Computed values

trigonal Ca6SO2Br6 [P-31m] by r2SCAN+D3(BJ)-ATM => formation energy -2.56 eV per atom
cubic lead calcium oxide (PbCa3O4) [Pm-3m] by DFT (r2SCAN) => formation energy -2.66 eV per atom
cubic sodium barium cadmium antimonide (NaBaCdSb) [F-43m] by PET-OMat-S+D3(BJ) (machine-learned potential) => formation energy -0.53 eV per atom
tetragonal Y5CSe4 [I4/m] by DFT (r2SCAN) => formation energy -1.81 eV per atom
hexagonal chromium molybdenum nitride (Cr4MoN3) [P63/mmc] by DFT-LDA (remark: doubtful: it includes the strain energy of another functional's geometry) => formation energy -0.39 eV per atom
monoclinic Na2CdSnSSe3 [Cm] by hybrid DFT (HSE06) => formation energy -0.84 eV per atom
monoclinic Ti-Ni compound TiNi5 [C2/m] by DFT-LDA (remark: doubtful: it includes the strain energy of another functional's geometry) => formation energy -0.31 eV per atom
monoclinic lanthanum nickel gallium oxide (La2NiGaO6) [C2/m], spins ferromagnetic by vdW-DF2 (remark: doubtful: it includes the strain energy of another functional's geometry) => formation energy -2.61 eV per atom